Simulation summary

Calculations on CH$_3$NC(CH$_3$)NCH$_2$ adsorbate on Ni$_2$Al$_3$(10$\bar{1}$1), Al-terminated with detailed balance with unit sticking on optB88-vdW//rev-vdW-DF2 (remark: the same calculation in rev-vdW-DF2 missed its lab check on binding energies) yield a base-10 logarithm of the desorption rate constant in s⁻¹ at 200 °C of -24.0, a base-10 logarithm of the desorption rate constant in s⁻¹ at 300 °C of -16.4 and a base-10 logarithm of the desorption rate constant in s⁻¹ at 400 °C of -11.1.
With detailed balance with unit sticking on r²SCAN+rVV10//rev-vdW-DF2, we obtain for ring adsorbate cyclo[C(CH$_3$)(SiCl$_3$)CHCHCHCH] on ScSi(010) (Sc/Si-terminated, c < a < b) (remark: the same calculation in rev-vdW-DF2 missed its lab check on binding energies; some starts fell apart, so it may be short-lived) a base-10 logarithm of the desorption rate constant in s⁻¹ at 200 °C of 2.4, a base-10 logarithm of the desorption rate constant in s⁻¹ at 300 °C of 5.2 and a base-10 logarithm of the desorption rate constant in s⁻¹ at 400 °C of 7.1.
Calculations on AlH$_2$(CH$_3$) on the Al/Cu-terminated η2-CuAl(001) surface, with a the longest and b the shortest cell axis with detailed balance with unit sticking on optB88-vdW//rev-vdW-DF2 (remark: the same calculation in rev-vdW-DF2 missed its lab check on binding energies) yield a base-10 logarithm of the desorption rate constant in s⁻¹ at 200 °C of -5.4, a base-10 logarithm of the desorption rate constant in s⁻¹ at 300 °C of -1.5 and a base-10 logarithm of the desorption rate constant in s⁻¹ at 400 °C of 1.3.
With detailed balance with unit sticking on rev-vdW-DF2, we obtain for cyclo[CH(CH$_2$CH$_3$)CH$_2$CH$_2$CH$_2$CH$_2$](ads) on RuAl(110), Al/Ru-terminated (remark: this method missed its lab check on binding energies) a base-10 logarithm of the desorption rate constant in s⁻¹ at 200 °C of 6.6, a base-10 logarithm of the desorption rate constant in s⁻¹ at 300 °C of 8.5 and a base-10 logarithm of the desorption rate constant in s⁻¹ at 400 °C of 9.8.